Calculated properties

Q: What does r2SCAN give for CrRhZr₂ [Cmmm]?
A: The mean atomic volume is 17.6 Å3/atom.

Q: What does LDA give for α-alane (AlH₃) (under an applied pressure of 15 GPa)?
A: The orientationally averaged effective hole mass (harmonic average) is 0.601 m_0.

Q: What does MS1 give for RbSiTe₂ [I4/mcm] (remark: doubtful: it includes the strain energy of another functional's geometry)?
A: The E_f is -0.34 eV/atom.

Q: What does HSE06+D3(BJ) give for Sn3S2Te4 [P3m1] (+1.5% uniaxial strain along [11-20])?
A: The DOS within ~0.2 eV of EF is 0.164 states/eV per atom.

Task: estimate the HSE06 result for BaFeP₂Pd [F222].
Answer: E_f -0.83 eV/atom

Q: What does CHGNet 0.3.0 (machine-learned potential) give for AgHfPd [I4mm] (+0.5% [110] uniaxial strain)?
A: The mean atomic volume is 18.1 Å3/atom.

Task: estimate the HSE06 result for GaInN₃Y [Imm2].
Answer: calculated direct band gap 1.793 eV

Q: What does r2SCAN give for Cd₂GeNa₂Sn [P6̄m2]?
A: The 589 nm reflectivity is 41.07 %, the index of refraction at 589 nm is 2.910, the optical extinction coefficient at a wavelength of 589 nm is 2.113, the index of refraction at 193 nm is 0.588 and the optical extinction coefficient at a wavelength of 193 nm is 1.791.

Task: estimate the PBEsol result for Hg₃Mg₃SSe₅ [P3m1].
Answer: E_f -0.69 eV/atom

Q: What does HSE06 give for AlP₂Ti₅Zr [Amm2] (using the ZrTi₅AlAs₂ cell parameters)?
A: The DOS within ~0.2 eV of EF is 0.313 states/eV per atom.

Q: What does PBEsol give for As₂Na₅Rb [Immm] (-1% equibiaxial strain in (010))?
A: The mean atomic volume is 30.8 Å3/atom.

Q: What does rMS-RPBEl give for V4WIr5 [P4/mmm]?
A: The DOS within ~0.2 eV of EF is 0.935 states/eV per atom.